Computed values

CaH5La (P3m1, no. 156) by r2SCANh => ΔH_f -0.57 eV atom⁻¹
NiS6Ta3 (Cm, no. 8) by r2SCANh => ΔH_f -1.19 eV atom⁻¹
AuCs (P2_13, no. 198) by DFT (r2SCAN) => ΔH_f -0.29 eV atom⁻¹
ClGdMn (P6_3/mmc, no. 194) by DFT (PBE) => ΔH_f -1.05 eV atom⁻¹
Zn2Mo3O8 (R3m) by r2SCAN+D4 => ΔH_f -1.99 eV atom⁻¹
YCrRuB6 (Imm2), no spin by DFT (r2SCAN) => ΔH_f -0.49 eV atom⁻¹
CsF4Ni (P4/mbm, no. 127) by r2SCAN+U => ΔH_f -2.34 eV atom⁻¹
CsGaSe2 (C2/c, no. 15) by DFT (r2SCAN) => ΔH_f -1.16 eV atom⁻¹
B19Co3Fe4Mn13 (P1, no. 1) by DFT (r2SCAN) => ΔH_f -0.37 eV atom⁻¹
NbTe2I2 (P-1) by r2SCAN+rVV10 => ΔH_f -0.47 eV atom⁻¹
NaO4Re (Cmcm, no. 63) by r2SCAN+rVV10 => ΔH_f -1.97 eV atom⁻¹ [experiment: NaO4Re (I41/a): formation enthalpy -1057.1 kJ/mol (298 K)]
CuH6LaSr (Cm, no. 8) by r2SCANh => ΔH_f -0.55 eV atom⁻¹
Ga2AlS3Cl3 (Pc) by DFT (PBE) => ΔH_f -1.04 eV atom⁻¹
F3FeOZn (Cc, no. 9) by r2SCAN+U => ΔH_f -2.34 eV atom⁻¹
CCrRh6Zr (F-43m, no. 216) by DFT (PBE) => ΔH_f -0.33 eV atom⁻¹
Cr2O13Ta4 (C2/m, no. 12) by DFT (PBE) => ΔH_f -2.52 eV atom⁻¹